Calculated properties

Task: estimate the WC result for ZrYS2 [R-3m] (under 12 GPa).
Answer: computed band gap 0.0 eV

Q: What does PBE+U give for Mn4Ni3CaO12 [Im-3]?
A: The volume is 10 A^3/atom.

Q: What does PBE+D3(BJ) give for Na2La2O3Se [Imm2]?
A: The volume is 22 A^3/atom.

Q: What does PBE+D3(BJ) give for HgCd2MgS4 [P1] (P1 chemical order, 56% hetero-pairs) (remark: doubtful: it includes the strain energy of another functional's geometry)?
A: The enthalpy of formation is -0.8 eV atom⁻¹.

Q: What does DFT (PBEsol) give for Al2CoRu [P21] (biaxially strained by +3% in the (100) plane, cell otherwise fixed)?
A: The DOS within ~0.2 eV of EF is 0.854 states/eV per atom.

In the lab, FePd3 (Pm-3m) shows an ordered moment of 3.1 μB (Cu3Au type, for Fe, atomically ordered, neutron diffraction).
Q: What does DFT-LDA give for L12 FePd3?
A: The DOS within ~0.2 eV of EF is 0.996 states/eV per atom, the average band velocity magnitude at EF is 2.605 10⁵ m/s, the spin polarization around the Fermi energy is -50.19 % and the maximum atom-resolved spin moment is 3.067 μB.

Task: estimate the DFT (PBEsol) result for Al4MnHgSe8 [F-43m] (remark: not the ground state).
Answer: net spin moment 0.4 μB/atom

Q: What does DFT (PBE) give for W3VGe4Si4 [Imm2] (under 2.5 GPa)?
A: The volume is 14 A^3/atom.

Task: estimate the PET-MAD-S 1.6 (machine-learned potential) result for LiYF4 (yttrium lithium fluoride) [R-3m].
Answer: single-crystal elastic constant C44 31.65 GPa

Q: What does r2SCAN+rVV10 give for an ultrathin sheet of SnSe (tin monoselenide)?
A: The ionisation energy is 4.2 eV.

Task: estimate the PBE+D3(BJ) result for GeScSbSe4 [R3m] (remark: doubtful: the gap is so narrow that the bands may be crossed or inverted).
Answer: computed band gap 0.0 eV

Q: What does DFT (PBEsol) give for LaAgW2O8 (silver lanthanum tungstate) [C2/m]?
A: The length of lattice vector a is 10.30 Å, the unit-cell parameter b is 11.13 Å, the unit-cell edge length c is 7.336 Å, the crystallographic density Dx is 7.545 g/cm^3, the avg. NN distance rNN is 1.925 Å and the cell angle beta (conventional cell) is 129.0 deg.

Task: estimate the PBE+U result for CoK2Ge2O6 [C2221].
Answer: volume 16 A^3/atom

Task: estimate the DFT (PBE) result for GaAlP2 [P-4m2].
Answer: mh* (harmonic average over directions) 0.278 mₑ

Task: estimate the DFT (PBE) result for Al2AsSb [R3m] (biaxially strained by +1.5% in the (0001) plane, cell otherwise fixed) (remark: without LO-TO splitting).
Answer: maximum zone-center phonon frequency (no LO-TO splitting) 337 cm-1

Task: estimate the PET-MAD-S 1.6 (machine-learned potential) result for AlGa4Sb5 [R3m].
Answer: single-crystal elastic constant C44 24.63 GPa, νH 0.262, theoretical Vickers hardness (Hv, empirical model) 4.204 GPa, polycrystalline longitudinal sound velocity 4.063 km/s, vt (polycrystal) 2.307 km/s and Debye temperature from elastic constants 248.5 K